DFT results

Compound	Space group	Method	Result
C2S7Cl6	P-1	r2SCAN+D4	ρ 2.01 g cm⁻³; decomposition energy (negative if stable) 99 meV per atom
Zn3MnSe4	P-43m	r²SCAN	ρ 5.04 g cm⁻³; decomposition energy (negative if stable) 13 meV per atom; crystal binding energy relative to isolated atoms 3.08 eV/atom